Within PET-OMAD-S (machine-learned potential), CaAl2Si2-type BaCd2As2 [P-3m1] is found to have a shear modulus (VRH average) of 25.99 GPa, a Hill-averaged Young's modulus of 65.84 GPa, a C11 of 88.88 GPa, a C12 of 28.24 GPa, a C13 of 28.64 GPa and a C33 of 75.32 GPa.
Within DFT (PBEsol), In2GaAlAs4 [P-42m] is found to have a shear modulus (VRH average) of 32.57 GPa, a Hill-averaged Young's modulus of 83.30 GPa, a C11 of 92.19 GPa, a C12 of 47.84 GPa and a C13 of 48.19 GPa.
Within PET-OMAD-S (machine-learned potential), half-Heusler HfPtGe [F-43m] is found to have a shear modulus (VRH average) of 58.55 GPa, a Hill-averaged Young's modulus of 156.2 GPa, a C11 of 212.8 GPa, a C12 of 129.2 GPa, a C44 of 73.40 GPa and an isotropic Poisson ratio (VRH) of 0.334.
NiRhAl2 [P4/mmm] was studied in MACE-MPA-0 (machine-learned potential), where its shear modulus (VRH average) equals 77.27 GPa, its Hill-averaged Young's modulus equals 203.6 GPa, its C11 equals 313.2 GPa, its C12 equals 81.98 GPa, its C13 equals 152.0 GPa and its C33 equals 280.0 GPa.